Simulation summary

Crystal, Space group, Functional, Volumetric mass density [g cm⁻³], Cohesive energy (E_coh) [eV per atom], experiment
Na₂O₂, P-62m, r2SCAN+rVV10, 2.71, 3.23, density 2.55 g/cm³ (hexagonal)